DFT results

Task: estimate the DD-PBE0 on HSE06 geometries result for Ag on Si's site in diamond cubic Si (Fd-3m) (charge -1, spin 1, about C3v symmetry, nucleus: Si with 3 Si at 2.32 Å and 1 Ag at 2.41 Å, 2.41 Å from the atom with the most spin) (remark: the ground state is unsure; rough, as it's sensitive to the k-mesh; the isotropic part lacks core polarization).
Answer: isotropic ²⁹Si hyperfine coupling a 12.0 MHz and axial ²⁹Si hyperfine coupling b (A∥ = a + 2b) 0.36 MHz

Task: estimate the r2SCAN ΔSCF result for an O atom (neighbours In at 2.04 Å (which has 5 O), In at 2.14 Å (5 O), In at 2.18 Å (5 O), In at 2.19 Å (6 O); 3.24 Å from the defect) at an O vacancy holding one H (charge +1; as H on metal; the missing O was bonded to 3 In; nearest metals In at 2.0 Å, In at 2.2 Å, In at 2.5 Å, In at 3.2 Å and In at 3.7 Å) in a-In2O3 (remark: not checked against measurements; a learned potential made the glass; without the cell's charged background, about 0.2 eV higher per unit of positive charge).
Answer: core-level O 1s binding-energy shift (relative to its element's mean in the defect-free film) 0.43 eV

Q: What does transition-state theory on rev-vdW-DF2//r2SCAN+rVV10 give for bis(acetylacetonato)dicarbonylruthenium adsorbed on a full inhibitor layer of aniline (bound by aniline → C6H6N* + ½ H2; 1.9 per nm²) on bare ruthenium(0001) (1.57 nm² periodic slab, gas held at 10 Pa) (remark: not checked against measurements; with estimated vibrations)?
A: The log10 of the equilibrium fractional coverage by the intact molecule, ignoring reactions (250 °C) is 0.0.

Q: What does harmonic transition-state theory on rev-vdW-DF2 give for the reaction MoCp2Cl2* + SiH3* → MoCp2Cl* + SiH3Cl* on Mo(110) (remark: this method missed its lab check on barriers; the barrier may be far too high, as the path may not begin at the reactant's lowest pose; only an estimate, as no saddle converged)?
A: The log10 of the forward rate constant in s⁻¹ (200 °C, per site at unit coverages) is -4.2, the log10 of the forward rate constant in s⁻¹ (300 °C, per site at unit coverages) is -1.1, the log10 of the forward rate constant in s⁻¹ (400 °C, per site at unit coverages) is 1.1 and the log10 of the backward rate constant in s⁻¹ (300 °C, per site at unit coverages) is -21.0.

Task: estimate the rev-vdW-DF2 result for SiH4 on the Ni/Si-terminated (111) surface of NiSi.
Answer: zero-point energy change on adsorption 0.02 eV, net Bader charge on the adsorbate -0.01 e, work function change on adsorption (one adsorbate per 1.16 nm²) -0.17 eV and highest harmonic wavenumber of the adsorbate 2184 cm-1

Task: estimate the harmonic transition-state theory on rev-vdW-DF2 result for the surface step H2O* + I* → HI* + OH* on the Al/Ir-terminated (110) face of IrAl (remark: this method missed its lab check on barriers; the saddle is mainly another motion than the bond's breaking).
Answer: log10 of the forward rate constant in s⁻¹ (200 °C, per site at unit coverages) -0.1, log10 of the forward rate constant in s⁻¹ (300 °C, per site at unit coverages) 2.0, log10 of the forward rate constant in s⁻¹ (400 °C, per site at unit coverages) 3.6 and log10 of the backward rate constant in s⁻¹ (300 °C, per site at unit coverages) 11.8

Q: What does r2SCAN give for an O atom (bonded to 4 In; 3.24 Å from the defect) at interstitial H (charge +1; as a hydroxyl; nearest metals Ga at 2.5 Å, In at 2.5 Å, In at 2.5 Å, Zn at 2.7 Å and In at 3.3 Å) in amorphous In-Ga-Zn oxide (In:Ga:Zn = 4:1:1) (remark: not checked against measurements; a learned potential made the glass; without the cell's charged background, about 0.2 eV higher per unit of positive charge; with the core hole its sign may differ)?
A: The initial-state O 1s binding-energy shift (relative to its element's mean in the defect-free film) is -0.07 eV and the initial-state O 1s binding-energy shift (relative to the same atom without the defect) is 0.06 eV.

Task: estimate the r2SCAN ΔSCF result for the metal atom (of those within 4 Å) whose 1s level changes most at interstitial H (charge +1) in low-density amorphous InGaZnO4 (5.24 g/cm³) (remark: not checked against measurements; a learned potential made the glass; without the cell's charged background, about 0.2 eV higher per unit of positive charge; some sites include a lasting rearrangement of the glass).
Answer: core-level Zn 2p binding-energy shift (relative to its element's mean in the defect-free film, mean over the 4 sites where it's bonded to 3 O) 0.60 eV and core-level Zn 2p binding-energy shift (relative to its element's mean in the defect-free film, mean over the 10 sites where it's bonded to 4 O) 0.29 eV

Q: What does r2SCAN-D4//ωB97X-D3(BJ) give for the gas-phase dissociative electron attachment e⁻ + mmp → CH3OCH2C(O)CH3 + CH3⁻ (parent molecule: 1-methoxy-2-methyl-2-propoxyl radical) (remark: not checked against measurements)?
A: The thermochemical threshold energy at 0 K is 0.38 eV.

Q: What does ωB97M-V//ωB97X-D3(BJ) give for the gas-phase ion-pair formation e⁻ + SnH(CF3) → Sn(CF3)⁺ + H⁻ + e⁻ (remark: not checked against measurements)?
A: The thermochemical threshold energy at 0 K is 9.52 eV.

Task: estimate the HSE06 on r2SCAN+rVV10 geometries result for a Pca2_1 HfO2 (110) slab in vacuum (6 cation layers) (bulk polarization along c, pristine surfaces) (remark: not checked against measurements; the k-mesh can miss a band edge).
Answer: ionisation energy (mean of both faces) 6.58 eV, electron affinity (mean of both faces) 1.46 eV and calculated band gap (counting any surface states) 5.1 eV

Q: What does rev-vdW-DF2 give for the BH2OCH(CH2N(CH3)2)(CH3) adsorbate on the Cu(111) slab (remark: this method missed its lab check on binding energies)?
A: The harmonic free energy of adsorption at 10 Pa (200 °C) is 0.67 eV, the harmonic free energy of adsorption at 10 Pa (300 °C) is 0.94 eV and the harmonic free energy of adsorption at 10 Pa (400 °C) is 1.21 eV.

Task: estimate the r2SCAN result for a Si DB (Si_3 back-bonded) near SiO2/Si0.75Ge0.25(001), with Si0.75Ge0.25 strained to Si (0.8 Å into the Si0.75Ge0.25 from interface 2, total charge +1, reaction: Si-H + H on an anion → bare Si + H2) (remark: one path at one site in one model; the H2 is bound to the site; the same calculation in HSE06 missed its lab check).
Answer: reverse barrier 0.23 eV

Q: What does r2SCAN+rVV10 give for monoclinic HfO2, space group P21/c, doped with strontium (6.25% of cation sites) and containing 3.12% compensating oxygen vacancies (coherent with the (001) plane of the polar phase at -2% biaxial strain, in its own most stable orientation, one SQS supercell (Hf30Sr2O62))?
A: The density is 10.010 g/cm³ and the effective polar phonon frequency is 341 cm-1.

Q: What does PBEsol give for perovskite BaTiO3 with 6 Hf for Ti in 8 formula units (one quasi-random cell, stress-free, space group P4mm) (remark: not checked against measurements; its symmetry isn't settled)?
A: The lowest zone-center optical phonon (40-atom cell, no LO-TO splitting) is 8 cm-1 and the highest zone-center optical phonon (40-atom cell, no LO-TO splitting) is 843 cm-1.

Task: estimate the ωB97M-V//r2SCAN+rVV10 result for the reaction O-Mo(NMe2)3* → O-MoH(NMe2)2* + MeN=CH2 (β-hydride elimination; following O-H* + Mo(NMe2)4 → O-Mo(NMe2)3* + HNMe2; the grafted Mo is bonded to one O of the surface) on hydroxylated α-cristobalite SiO2(101) with 4.9 single silanols per nm² (1.63 nm² surface cell) (remark: not checked against measurements; a structure isn't fully relaxed).
Answer: overall barrier (largest rise from any state to a later one, desorption included) 2.06 eV

Task: estimate the r2SCAN+rVV10 result for C on Ge's site in Ge4Se3S (P-1) (an ordered alloy, on the 2i site with 3 Se neighbours at a mean 2.55 Å).
Answer: unpaired electrons (charge +2) 0.0, unpaired electrons (charge +1) 1, unpaired electrons (charge 0) 0.0 and local moment on the C atom (charge +1, in its PAW sphere) 0.35 μB

Q: What does r2SCAN+rVV10//rev-vdW-DF2 give for scission of SiI2CH2CHCH2* into SiICH2CHCH2* and I* on the (011) face of PtSi terminated by Si (axes b < a < c) (remark: not checked against measurements)?
A: The reaction energy (each species adsorbed separately) is -0.43 eV.

Q: What does PBE0-D3(BJ) give for gaseous (CH3)2NNH2?
A: The longest N-H distance is 1.02 Å.

Q: What does optB88-vdW//r2SCAN+rVV10 give for the reaction Ru(EtCp)2 → C14H17Ru* + H* (by C-H scission, on the surface's metal atoms; Ru(EtCp)2 = bis(ethylcyclopentadienyl)ruthenium) at a full inhibitor layer of aniline (bound by aniline → C6H6N* + ½ H2; 4.5 per nm²) on bare TiN(100) surface (1.78 nm² supercell) (remark: not checked against measurements; from a constrained structure, not a true saddle)?
A: The transition-state energy (relative to the separated reactants) is 2.30 eV, the activation barrier (from the adsorbed state) is 3.01 eV and the shift of the transition-state energy by the inhibitor (inhibited less uninhibited surface, each at its best site) is 2.09 eV.

Task: estimate the DD-PBE0 result for vacant O site in amorphous In–Ga–Zn oxide (In:Ga:Zn = 1:3:2) (remark: a learned potential made the glass; may be too deep; leaves out levels buried in the valence band).
Answer: standard deviation over sites of the filled Kohn-Sham defect level (charge 0) 0.29 eV

Task: estimate the ωB97M-V//ωB97X-D3(BJ) result for the gas-phase ion-pair formation e⁻ + IrMeF3 → IrF3⁻ + CH3⁺ + e⁻ (remark: not checked against measurements; a ground state's spin is unsure).
Answer: thermochemical threshold energy at 0 K 8.88 eV

Task: estimate the LDA result for Pb-doped antipolar orthorhombic Pbca HfO2 with 6.25% Pb on the cation sites and 3.12% charge-compensating O vacancies on the O sites (zero pressure, one Hf30Pb2O62 SQS) (remark: not checked against measurements).
Answer: shortest edge of the pseudocubic cell 4.933 Å, middle edge of the pseudocubic cell 5.041 Å and longest edge of the pseudocubic cell 5.201 Å

Task: estimate the ωB97M-V//ωB97X-D3(BJ) result for gaseous TaFCl2 (name: dichlorofluorotantalum) (remark: not checked against measurements; a ground state's spin is unsure; spin-contaminated).
Answer: vertical ionization energy 7.99 eV, adiabatic ionization energy 7.87 eV, vertical electron affinity 0.95 eV and adiabatic electron affinity 1.13 eV